Calculated properties

thermal ALD of Ir on Ir(111) from Ir(C2H4)2(acac), then SiH4, doses: 10 Pa for 2 s then 100 Pa for 10 s, with 5 s purges, acac: acetylacetonate | a mean-field microkinetic model on r2SCAN+rVV10//rev-vdW-DF2 (worse than guessing on published processes) (remark: this model missed its lab check; the model has no sink for the precursor's carbon, so any that stays limits growth; no growth of Ir, with solid Si favoured; that may be false, as this functional puts deposition too far uphill) | net Ir atom uptake per ALD cycle at 200 °C: 0.00 atoms/nm² | net Ir atom uptake per ALD cycle at 300 °C: 0.034 atoms/nm²